Calculated properties

underdense amorphous InGaZnO₄ of density 5.24 g/cm³, Ga atom (bonded to 5 O at 1.87 to 2.22 Å), pristine structure from quench run 6 | DFT-r2SCAN (remark: such values missed their lab check; a learned potential made the glass) | C_Q(⁷¹Ga): -21.2 MHz | η_Q: 0.30